Calculated properties

- diamond cubic elemental silicon, substitutional tantalum impurity (TaSi), charge 0, spin 1/2, about D2d symmetry, nucleus: Si with 4 Si at 2.35 to 2.36 Å, 3.88 Å from the atom with the most spin, mean of 4 alike: r2SCAN on HSE06 geometries (remark: the isotropic part lacks core polarization) isotropic hyperfine interaction with the ²⁹Si nucleus -1.30 MHz, axial spin-dipolar term b of the ²⁹Si A-tensor (A∥ = a_iso + 2b) 0.08 MHz